First-principles data

Sr<sub>2</sub>Ni<sub>4</sub>Mg<sub>3</sub>Zn<sub>3</sub> (space group Cmmm, No. 65) / LDA (VWN) / average DOS within approximately ±0.4 eV of the Fermi level 0.500 states/eV per atom
PtAuAg<sub>10</sub> (space group Cm, No. 8), +0.8% uniaxial strain along [010] / r2SCAN meta-GGA / average DOS within approximately ±0.4 eV of the Fermi level 0.276 states/eV per atom / E<sub>strained</sub> − E<sub>unstrained</sub> 0.460 meV per atom / stress along the uniaxial loading direction (positive for tension) 1.095 GPa
Pt<sub>5</sub>Cu<sub>7</sub> (space group Cm, No. 8), +3% biaxial strain in the (001) plane, other dimensions held / r2SCAN meta-GGA / average DOS within approximately ±0.4 eV of the Fermi level 0.634 states/eV per atom / average in-plane normal stress (+ tensile, − compressive) 10.67 GPa
Pt<sub>3</sub>ZnSb<sub>2</sub> (space group Cmcm, No. 63) / HSE06 hybrid DFT / average DOS within approximately ±0.4 eV of the Fermi level 0.321 states/eV per atom
Fe<sub>4</sub>N<sub>3</sub> (space group I4/mmm, No. 139), spins alternating (100) planes / GGA-PBEsol / average DOS within approximately ±0.4 eV of the Fermi level 1.103 states/eV per atom / largest atomic spin magnetic moment 1.826 Bohr magnetons / energy difference E − E(FM start) 15.38 meV per Fe atom
W<sub>5</sub>MoN<sub>6</sub> (space group P3m1, No. 156), +2% biaxial strain in the (0001) plane / r2SCAN+SOC / average DOS within approximately ±0.4 eV of the Fermi level 0.664 states/eV per atom
Pd<sub>2</sub>B (space group I4/mcm, No. 140) / r2SCAN meta-GGA / average DOS within approximately ±0.4 eV of the Fermi level 0.364 states/eV per atom
MnTiVSe<sub>4</sub> (space group Cm, No. 8), spins up-up-down-down / r2SCAN meta-GGA (remark: doubtful: the run may have ended in a false, metastable or unconverged electronic or spin state) / average DOS within approximately ±0.4 eV of the Fermi level 0.643 states/eV per atom / relative total energy (ferromagnetic start = 0) 3.143 meV per Mn atom
Hf<sub>4</sub>ZrS<sub>8</sub>Te<sub>2</sub> (space group P3m1, No. 156) / optB86b-vdW / average DOS within approximately ±0.4 eV of the Fermi level 0.257 states/eV per atom
In<sub>5</sub>BP<sub>6</sub> (space group C2/m, No. 12) / AM05 / average DOS within approximately ±0.4 eV of the Fermi level 0.340 states/eV per atom
Hf<sub>4</sub>Pt<sub>2</sub>In<sub>5</sub> (space group P2/m, No. 10), -0.75% biaxial strain in the (001) plane / GGA-PBEsol / average DOS within approximately ±0.4 eV of the Fermi level 0.515 states/eV per atom / E<sub>strained</sub> − E<sub>unstrained</sub> 1.190 meV per atom / average in-plane normal stress (+ tensile, − compressive) -0.938 GPa
TiCr2AlC2 (space group P63/mmc), +1% uniaxial strain along [0001] / GGA-PBEsol / average DOS within approximately ±0.4 eV of the Fermi level 0.675 states/eV per atom / spin polarization P close to the Fermi level 13.56 % / largest atomic spin magnetic moment 0.611 Bohr magnetons / E<sub>strained</sub> − E<sub>unstrained</sub> 1.084 meV per atom / stress along the uniaxial loading direction (positive for tension) 3.041 GPa
TiW (space group I4<sub>1</sub>/amd, No. 141) / r2SCAN-L / average DOS within approximately ±0.4 eV of the Fermi level 1.424 states/eV per atom
TaNb (space group P4/mmm) / DFT-LDA / average DOS within approximately ±0.4 eV of the Fermi level 1.428 states/eV per atom
Ta11Mo (space group Immm) / r2SCAN meta-GGA / average DOS within approximately ±0.4 eV of the Fermi level 1.167 states/eV per atom
Ir<sub>2</sub>CoPdSi<sub>2</sub> (space group P3m1, No. 156), on the lattice of Ir2CoNiSi2 / HISS / average DOS within approximately ±0.4 eV of the Fermi level 0.274 states/eV per atom / spin polarization P close to the Fermi level -3.31 % / largest atomic spin magnetic moment 2.100 Bohr magnetons
Ga<sub>2</sub>AlN<sub>2</sub>P (space group P6<sub>3</sub>mc, No. 186), -4.5% uniaxial strain along [1-100] / M11-L / average DOS within approximately ±0.4 eV of the Fermi level 0.052 states/eV per atom
BaGe<sub>6</sub> (space group Cmcm, No. 63) / r2SCAN+rVV10 / average DOS within approximately ±0.4 eV of the Fermi level 0.247 states/eV per atom
TaNbWMo (space group Imm2, No. 44) / TM / average DOS within approximately ±0.4 eV of the Fermi level 0.764 states/eV per atom
RhCo<sub>3</sub>Ni<sub>2</sub>Ga<sub>6</sub> (space group I4/mmm, No. 139), -1.5% biaxial strain in the (110) plane / HSE06 hybrid DFT / average DOS within approximately ±0.4 eV of the Fermi level 0.208 states/eV per atom / spin polarization P close to the Fermi level 4.72 % / largest atomic spin magnetic moment 1.563 Bohr magnetons
MgScAu4Zn2 (space group R3m), R3m order with 75% unlike pairs / v2-sregTM / average DOS within approximately ±0.4 eV of the Fermi level 0.371 states/eV per atom
Nb<sub>7</sub>Co<sub>6</sub> μ phase / GAM / average DOS within approximately ±0.4 eV of the Fermi level 1.213 states/eV per atom
CsRbAg<sub>2</sub>Br<sub>6</sub> (space group I-4m2, No. 119) / GGA-PBEsol / average DOS within approximately ±0.4 eV of the Fermi level 0.257 states/eV per atom
PdAuAl<sub>2</sub> (space group Fm-3m, No. 225) / TM / average DOS within approximately ±0.4 eV of the Fermi level 0.214 states/eV per atom / structural energy difference relative to the P-3m1 form -198.7 meV per atom